DFT results

Y2Eu2Se5 [Cmcm] by r²SCAN -> cell volume per atom 28 A^3/atom
RuMnCa2O6 [P21/c], (11-2) face by r²SCAN -> γ_surf 1.3 J/m2